First-principles data

At the DFT (r2SCAN) level, ScCu2P2 [P-3m1] shows a volume of 15.4 Å³ per atom.

According to hybrid DFT (HSE06), Cu2ZnIn2S5 [C2221, #20] has a volume of 21.2 Å³ per atom.